HSE06 on r2SCAN geometries predicts that an O atom (bonded to 3 In at 2.08 to 2.12 Å) in glassy In₂O₃ (defect-free, quenched sample 4) (remark: such values missed their lab check; a learned potential made the glass) has a ¹⁷O C_Q of 2.61 MHz.
LAK on r2SCAN geometries gives an O atom (bonded to 1 In and 2 Ga; 2.72 Å from the defect) at interstitial H (charge -1; as H on metal; nearest metals Ga at 1.7 Å, Ga at 1.8 Å, Ga at 2.3 Å, Ga at 2.8 Å and In at 3.3 Å) in amorphous oxide of In and Ga in the atomic ratio 1:5 (remark: such values missed their lab check; a learned potential made the glass; usually not the lowest form at this charge) a ¹⁷O C_Q of 6.07 MHz.
HSE06 on r2SCAN geometries gives an O atom (bonded to 2 In and 2 Zn; 3.76 Å from the defect) at an O vacancy (charge 0; the missing O was bonded to 3 In; nearest metals In at 1.3 Å, In at 1.9 Å, In at 2.6 Å, In at 3.6 Å and Zn at 3.8 Å) in amorphous indium gallium zinc oxide with an atomic ratio of In:Ga:Zn = 3:1:2 (remark: such values missed their lab check; a learned potential made the glass) a ¹⁷O C_Q of 2.58 MHz.
DFT (r2SCAN) gives an O atom (bonded to 1 In and 2 Ga; 3.42 Å from the defect) at an O vacancy holding two H (charge 0; as two H on metals; the missing O was bonded to 2 Ga and 1 Zn; nearest metals Zn at 1.7 Å, Ga at 2.0 Å, Ga at 2.7 Å, Zn at 2.8 Å and Zn at 3.5 Å) in low-density amorphous InGaZnO₄ (5.24 g/cm³) (remark: such values missed their lab check; a learned potential made the glass; includes a lasting rearrangement of the glass) a ¹⁷O C_Q of 5.78 MHz and an electric-field-gradient (EFG) asymmetry η of 0.44.
LAK on r2SCAN geometries predicts that an O atom (bonded to 1 In and 2 Ga; 2.55 Å from the defect) at an O vacancy holding one H (charge -1; as H on metal; the missing O was bonded to 3 Ga; nearest metals Ga at 1.8 Å, Ga at 2.2 Å, Ga at 2.4 Å, Ga at 2.8 Å and Zn at 3.2 Å) in amorphous indium gallium zinc oxide with an atomic ratio of In:Ga:Zn = 1:4:1 (remark: such values missed their lab check; a learned potential made the glass; it may ionize in a larger cell; metals trap two of the electrons, and in HSE06 such forms are almost never as stable as charge +1) has a ¹⁷O C_Q of 6.13 MHz.
HSE06 on r2SCAN geometries gives an O atom (bonded to 3 In and 1 Zn; 3.35 Å from the defect) at an O vacancy holding two H (charge 0; as two H on metals; the missing O was bonded to 3 In and 1 Zn; nearest metals In at 2.1 Å, In at 2.2 Å, Zn at 2.3 Å, In at 3.1 Å and In at 3.2 Å) in amorphous In-Ga-Zn oxide (In:Ga:Zn = 10:1:1) (remark: such values missed their lab check; a learned potential made the glass) a ¹⁷O C_Q of 2.09 MHz.
LAK on r2SCAN geometries predicts that an O atom (bonded to 3 In and 1 Zn; to 2 In and 2 Zn without the defect; 2.52 Å from the defect) at an O vacancy holding one H (charge -1; as H on metal; the missing O was bonded to 3 In and 1 Zn; nearest metals In at 1.8 Å, In at 2.0 Å, Zn at 2.1 Å, In at 3.2 Å and In at 3.4 Å) in amorphous oxide of In and Zn in the atomic ratio 2:1 (remark: such values missed their lab check; a learned potential made the glass; it may ionize in a larger cell; metals trap two of the electrons, and in HSE06 such forms are almost never as stable as charge +1; includes a lasting rearrangement of the glass) has a ¹⁷O C_Q of 2.63 MHz.
LAK on r2SCAN geometries predicts that an O atom (bonded to 1 In and 2 Ga; to 2 In and 2 Ga without the defect; 2.23 Å from the defect) at an O vacancy (charge +2; the missing O was bonded to 2 Ga and 1 Zn; nearest metals Zn at 2.0 Å, Ga at 2.2 Å, Ga at 2.3 Å, Ga at 2.5 Å and Ga at 3.3 Å) in amorphous indium gallium zinc oxide with an atomic ratio of In:Ga:Zn = 2:1:1 (remark: such values missed their lab check; a learned potential made the glass) has a ¹⁷O C_Q of 4.34 MHz.
HSE06 on r2SCAN geometries gives an O atom (bonded to 2 In and 2 Ga; 3.04 Å from the defect) at interstitial H (charge +1; as a hydroxyl; nearest metals Ga at 2.3 Å, In at 2.5 Å, Ga at 2.7 Å, Ga at 2.8 Å and In at 3.1 Å) in amorphous oxide of In and Ga in the atomic ratio 1:2 (remark: such values missed their lab check; a learned potential made the glass; the sign means little, as η is near 1) a ¹⁷O C_Q of 1.36 MHz.
DFT (r2SCAN) gives an O atom (bonded to 1 Ga and 2 Zn; 3.29 Å from the defect) at an O vacancy holding one H (charge +1; as H on metal; the missing O was bonded to 2 In and 2 Zn; nearest metals In at 1.9 Å, Zn at 2.5 Å, In at 2.6 Å, Zn at 3.0 Å and Zn at 3.4 Å) in amorphous indium gallium zinc oxide with an atomic ratio of In:Ga:Zn = 1:1:2 (remark: such values missed their lab check; a learned potential made the glass) a ¹⁷O C_Q of 4.74 MHz and an electric-field-gradient (EFG) asymmetry η of 0.63.
HSE06 on r2SCAN geometries gives an O atom (bonded to 3 Ga at 1.81 to 1.88 Å) in glassy Ga₂O₃ (defect-free, quenched sample 3) (remark: such values missed their lab check; a learned potential made the glass) a ¹⁷O C_Q of 5.48 MHz.
LAK on r2SCAN geometries predicts that an O atom (bonded to 1 In and 2 Ga at 1.88 to 2.14 Å) in amorphous In-Ga-Zn oxide (In:Ga:Zn = 4:1:1) (defect-free, quenched sample 4) (remark: such values missed their lab check; a learned potential made the glass) has a ¹⁷O C_Q of 4.02 MHz.
r2SCAN with semicore states predicts that an O atom (bonded to 1 In, 1 Ga and 2 Zn at 1.86 to 2.25 Å) in amorphous indium gallium zinc oxide with an atomic ratio of In:Ga:Zn = 1:3:2 (defect-free, quenched sample 1) (remark: such values missed their lab check; a learned potential made the glass) has a ¹⁷O C_Q of 2.67 MHz.
HSE06 on r2SCAN geometries predicts that an O atom (bonded to 2 In, 1 Ga and 1 Zn; 3.83 Å from the defect) at an O vacancy holding one H (charge +1; as H on metal; the missing O was bonded to 3 In; nearest metals In at 2.1 Å, In at 2.1 Å, In at 2.1 Å, Ga at 3.5 Å and In at 3.8 Å) in amorphous indium gallium zinc oxide with an atomic ratio of In:Ga:Zn = 3:1:1 (remark: such values missed their lab check; a learned potential made the glass) has a ¹⁷O C_Q of 2.72 MHz.
r2SCAN with semicore states predicts that an O atom (bonded to 1 In, 1 Ga and 1 Zn at 1.82 to 2.11 Å) in amorphous indium gallium zinc oxide with an atomic ratio of In:Ga:Zn = 2:2:1 (defect-free, quenched sample 6) (remark: such values missed their lab check; a learned potential made the glass) has a ¹⁷O C_Q of -3.16 MHz.
DFT (r2SCAN) predicts that an O atom (bonded to 3 Ga; to 2 Ga and 1 Zn without the defect; 2.80 Å from the defect) at interstitial H (charge -1; as H on metal; nearest metals Zn at 1.5 Å, Ga at 2.1 Å, In at 3.3 Å, Zn at 3.4 Å and Ga at 3.5 Å) in amorphous In-Ga-Zn oxide (In:Ga:Zn = 1:2:1) (remark: such values missed their lab check; a learned potential made the glass; usually not the lowest form at this charge; includes a lasting rearrangement of the glass) has a ¹⁷O C_Q of 5.11 MHz and an electric-field-gradient (EFG) asymmetry η of 0.88.
LAK on r2SCAN geometries predicts that an O atom (bonded to 2 In and 2 Zn; 3.62 Å from the defect) at interstitial H (charge -1; as a hydroxyl; nearest metals Zn at 2.4 Å, In at 2.5 Å, Zn at 2.6 Å, In at 2.6 Å and Zn at 2.8 Å) in amorphous oxide of In and Zn in the atomic ratio 1:3 (remark: such values missed their lab check; a learned potential made the glass; metals trap two of the electrons, and in HSE06 such forms are almost never as stable as charge +1; includes a lasting rearrangement of the glass) has a ¹⁷O C_Q of 1.15 MHz.
DFT (r2SCAN) gives an O atom (bonded to 1 In, 1 Ga and 1 Zn; to 2 In, 1 Ga and 1 Zn without the defect; 2.70 Å from the defect) at an O vacancy holding one H (charge -1; as H on metal; the missing O was bonded to 2 In and 2 Zn; nearest metals In at 2.1 Å, Zn at 2.2 Å, Zn at 2.3 Å, In at 2.4 Å and In at 2.8 Å) in amorphous In-Ga-Zn oxide (In:Ga:Zn = 4:2:3) (remark: such values missed their lab check; a learned potential made the glass; it may ionize in a larger cell; metals trap two of the electrons, and in HSE06 such forms are almost never as stable as charge +1) a ¹⁷O C_Q of 5.06 MHz and an electric-field-gradient (EFG) asymmetry η of 0.23.
LAK on r2SCAN geometries predicts that an O atom (bonded to 1 In and 3 Zn; 3.11 Å from the defect) at an O vacancy holding one H (charge +1; as H on metal; the missing O was bonded to 1 Ga and 3 Zn; nearest metals Zn at 1.8 Å, Zn at 1.9 Å, Zn at 2.3 Å, Ga at 2.8 Å and Zn at 3.3 Å) in amorphous indium gallium zinc oxide with an atomic ratio of In:Ga:Zn = 1:3:6 (remark: such values missed their lab check; a learned potential made the glass) has a ¹⁷O C_Q of -2.72 MHz.
LAK on r2SCAN geometries gives an O atom (bonded to 3 In and 1 Zn; 3.03 Å from the defect) at an O vacancy holding one H (charge +1; as H on metal; the missing O was bonded to 1 In and 3 Zn; nearest metals Zn at 1.9 Å, Zn at 2.0 Å, Zn at 2.1 Å, Zn at 2.7 Å and In at 3.0 Å) in amorphous oxide of In and Zn in the atomic ratio 1:1 (remark: such values missed their lab check; a learned potential made the glass; includes a lasting rearrangement of the glass) a ¹⁷O C_Q of 2.68 MHz.
r2SCAN with semicore states gives an O atom (bonded to 2 Ga and 1 Zn at 1.80 to 1.98 Å) in amorphous oxide of Ga and Zn in the atomic ratio 2:1 (defect-free, quenched sample 1) (remark: such values missed their lab check; a learned potential made the glass; the sign means little, as η is near 1) a ¹⁷O C_Q of 4.83 MHz.
HSE06 on r2SCAN geometries predicts that an O atom (bonded to 2 In, 1 Ga and 1 Zn; 2.90 Å from the defect) at an O vacancy holding one H (charge +1; as H on metal; the missing O was bonded to 3 In and 1 Ga; nearest metals Ga at 1.8 Å, In at 2.4 Å, In at 2.5 Å, In at 2.5 Å and Ga at 3.6 Å) in amorphous In-Ga-Zn oxide (In:Ga:Zn = 2:1:2) (remark: such values missed their lab check; a learned potential made the glass) has a ¹⁷O C_Q of 2.99 MHz.
DFT (r2SCAN) predicts that an O atom (bonded to 2 In and 2 Zn; 3.63 Å from the defect) at interstitial H (charge -1; as H on metal; nearest metals In at 1.8 Å, In at 2.1 Å, Zn at 2.3 Å, In at 3.2 Å and In at 3.3 Å) in amorphous indium gallium zinc oxide with an atomic ratio of In:Ga:Zn = 5:1:3 (remark: such values missed their lab check; a learned potential made the glass; usually not the lowest form at this charge; includes a lasting rearrangement of the glass; the sign means little, as η is near 1) has a ¹⁷O C_Q of -2.43 MHz and an electric-field-gradient (EFG) asymmetry η of 0.97.
HSE06 on r2SCAN geometries predicts that an O atom (bonded to 1 Ga and 3 Zn; 2.95 Å from the defect) at an O vacancy holding one H (charge +1; as H on metal; the missing O was bonded to 4 Zn; nearest metals Zn at 2.0 Å, Zn at 2.0 Å, Zn at 2.0 Å, Zn at 3.0 Å and Zn at 3.4 Å) in amorphous indium gallium zinc oxide with an atomic ratio of In:Ga:Zn = 1:1:4 (remark: such values missed their lab check; a learned potential made the glass) has a ¹⁷O C_Q of 2.23 MHz.